Pd2Ni6Co3H5(10-12) surface (P-3m1); r²SCAN; workfunction 4.74 eV
SiTeS4 (P-1); r²SCAN+rVV10; volumetric mass density 2.87 g/cm3; energy above the lowest-energy combination of other phases 101 meV atom⁻¹; cohesive energy per atom 3.55 eV/atom